According to LDA, Nb₂CP MAX phase has an E_f of -0.92 eV/atom.

According to PBE, fcc In has a K_0 of 36 GPa. Measurements on In (I4/mmm) find a bulk modulus of 41.1 GPa (300 K).